compound	case	theory	remark	result
reaction Ti(NH3)CpCl3* → Ti(HCl)(NH2)CpCl2* on N/Ti-terminated TiN(100)	-	harmonic transition-state theory on RPBE//rev-vdW-DF2	probably too high; only an estimate, as no saddle converged	log10 of the forward rate coefficient in s⁻¹ at 200 °C -9.5; log10 of the forward rate coefficient in s⁻¹ at 300 °C -5.1; log10 of the forward rate coefficient in s⁻¹ at 400 °C -2.0; log10 k$_r$ (s⁻¹) for the reverse reaction at 300 °C 4.8
N$_2$H$_4$* + F* → NH$_2$NH* + HF* on Mo(110) predosed to 7.1 F per nm²	slab cell with a surface area of 1.12 nm²	harmonic transition-state theory on optB88-vdW//rev-vdW-DF2	the same calculation in rev-vdW-DF2 missed its lab check on clean surfaces' barriers; the layer rearranges into a higher form than its reference, and a lower one may exist	200 °C forward rate constant per site at unit coverages, log10(k/s⁻¹) 5.0; 300 °C forward rate constant per site at unit coverages, log10(k/s⁻¹) 6.4; 400 °C forward rate constant per site at unit coverages, log10(k/s⁻¹) 7.3
the reaction CH2C(O)CHCO* + O* → CHC(O)CHCO* + OH* on Ru(10-11)	-	harmonic transition-state theory on RPBE//rev-vdW-DF2	-	200 °C forward rate constant per site at unit coverages, log10(k/s⁻¹) -4.4; 300 °C forward rate constant per site at unit coverages, log10(k/s⁻¹) -1.4; 400 °C forward rate constant per site at unit coverages, log10(k/s⁻¹) 0.8; log10(k$_{rev}$/s⁻¹) at 300 °C, per site at unit coverages 4.4
loss of one H atom from adsorbed CH$_2$COH to the Rh(111) surface, leaving CHCOH* and H*	-	harmonic transition-state theory on rev-vdW-DF2	this method missed its lab check on barriers	log10 of the forward rate coefficient in s⁻¹ at 200 °C 11.3; log10 of the forward rate coefficient in s⁻¹ at 300 °C 11.6; log10 of the forward rate coefficient in s⁻¹ at 400 °C 11.8; log10(k$_{rev}$/s⁻¹) at 300 °C, per site at unit coverages 7.3
reaction Mo((CH3)3CN)2(N(CH3)2)2* → Mo((CH3)3CN)(N(CH3)2)2* + (CH3)3CN* on Si-terminated hexagonal MoSi2(10-11)	-	harmonic transition-state theory on r²SCAN+rVV10//rev-vdW-DF2	the same calculation in rev-vdW-DF2 missed its lab check on barriers; the saddle has no imaginary mode on a rigid slab	log10 of the forward rate coefficient in s⁻¹ at 200 °C 8.4; log10 of the forward rate coefficient in s⁻¹ at 300 °C 9.1; log10 of the forward rate coefficient in s⁻¹ at 400 °C 9.6; log10(k$_{rev}$/s⁻¹) at 300 °C, per site at unit coverages -6.0; log₁₀ of the surface reaction probability per collision from the gas phase at 300 °C 0.0
reaction IrCp(CO)2* → Ir(cyclo[CCHCHCHCH])(CO)2* + H* on Ir(111)	-	harmonic transition-state theory on rev-vdW-DF2	this method missed its lab check on barriers	log10 of the forward rate coefficient in s⁻¹ at 200 °C 7.1; log10 of the forward rate coefficient in s⁻¹ at 300 °C 8.2; log10 of the forward rate coefficient in s⁻¹ at 400 °C 9.0; log10(k$_{rev}$/s⁻¹) at 300 °C, per site at unit coverages 3.8; log₁₀ of the surface reaction probability per collision from the gas phase at 300 °C 0.0
breakdown of Ni(CH$_2$CHCH$_2$)(CH$_2$CHCH) already adsorbed on nickel (111) into Ni(CH$_2$CHCH$_2$)* and CH$_2$CHCH*	-	harmonic transition-state theory on rev-vdW-DF2	this method missed its lab check on barriers; the saddle has no imaginary mode on a rigid slab	log10 of the forward rate coefficient in s⁻¹ at 200 °C 7.5; log10 of the forward rate coefficient in s⁻¹ at 300 °C 8.3; log10 of the forward rate coefficient in s⁻¹ at 400 °C 8.9; log10(k$_{rev}$/s⁻¹) at 300 °C, per site at unit coverages 10.4
the reaction W(CH3)* → W(CH2)* + H* on Si-terminated tetragonal WSi2(112)	-	harmonic transition-state theory on RPBE//rev-vdW-DF2	the barrier may be too low, as DFT didn't follow the whole path	log10 of the forward rate coefficient in s⁻¹ at 200 °C 2.9; log10 of the forward rate coefficient in s⁻¹ at 300 °C 4.5; log10 of the forward rate coefficient in s⁻¹ at 400 °C 5.5; log10(k$_{rev}$/s⁻¹) at 300 °C, per site at unit coverages 6.2
the reaction cyclo[CH2CH2CH2CH2CH2CH]* → cyclo[CH2CH2CH2CH2CHCH]* + H* on Al-terminated Al3Ti(110)	-	harmonic transition-state theory on rev-vdW-DF2	this method missed its lab check on barriers	log10 of the forward rate coefficient in s⁻¹ at 200 °C 2.0; log10 of the forward rate coefficient in s⁻¹ at 300 °C 4.0; log10 of the forward rate coefficient in s⁻¹ at 400 °C 5.4; log10(k$_{rev}$/s⁻¹) at 300 °C, per site at unit coverages 5.4
the reaction AlH2(N(CH3)3)* → AlH2* + N(CH3)3* on W(110)	-	harmonic transition-state theory on RPBE//rev-vdW-DF2	-	log10 of the forward rate coefficient in s⁻¹ at 200 °C 1.7; log10 of the forward rate coefficient in s⁻¹ at 300 °C 3.8; log10 of the forward rate coefficient in s⁻¹ at 400 °C 5.3; log10(k$_{rev}$/s⁻¹) at 300 °C, per site at unit coverages 9.8
the reaction Ta(NH3)F* → Ta(NH2)(HF)* on N-terminated ε-TaN(10-11)	-	harmonic transition-state theory on RPBE//rev-vdW-DF2	-	log10 of the forward rate coefficient in s⁻¹ at 200 °C -6.4; log10 of the forward rate coefficient in s⁻¹ at 300 °C -2.8; log10 of the forward rate coefficient in s⁻¹ at 400 °C -0.3; log10 k$_r$ (s⁻¹) for the reverse reaction at 300 °C 11.3
CH$_3$NH$_2$(ads) → CH$_3$(ads) + NH$_2$(ads) on ZrSi$_2$(021) (Si termination, axis order c < a < b)	-	harmonic transition-state theory on optB88-vdW//rev-vdW-DF2	the same calculation in rev-vdW-DF2 missed its lab check on barriers	log10 of the forward rate coefficient in s⁻¹ at 200 °C 0.3; log10 of the forward rate coefficient in s⁻¹ at 300 °C 2.8; log10 of the forward rate coefficient in s⁻¹ at 400 °C 4.6; log10(k$_{rev}$/s⁻¹) at 300 °C, per site at unit coverages -13.4; log₁₀ of the surface reaction probability per collision from the gas phase at 300 °C -5.0